Calculations on Re on W's site beside O on Se's site in free-standing monolayer 2H-WSe2 with dielectric-dependent range-separated hybrid r2SCAN yield a maximum stable defect charge q_max of 1 e and a stable charge state, min. of -1 e. Calculations on interstitial Ag in monoclinic ZrO2 (P21/c) with DD-RSH-CAM (remark: a further charge may be stable; a lower state may be missing; this method missed its lab check) yield a most positive thermodynamically stable charge state of 3 e and a lowest charge state that is stable of -1 e. Calculations on the Ti_Al defect in monoclinic GaAl7N8 (Cm) (chemically ordered alloy, 4b site, 4 N neighbors, mean bond length 1.89 Å) with r2SCAN with HSE06 band edges (remark: this method missed its lab check) yield a most positive thermodynamically stable charge state of 1 e and a lowest charge state that is stable of -1 e. Calculations on the C_i defect in monoclinic diarsenic triselenide (As2Se3) (C2/m) with r2SCAN+rVV10 with HSE06 band edges (remark: a lower state may be missing; this method missed its lab check) yield a most positive thermodynamically stable charge state of 2 e and a lowest charge state that is stable of -2 e.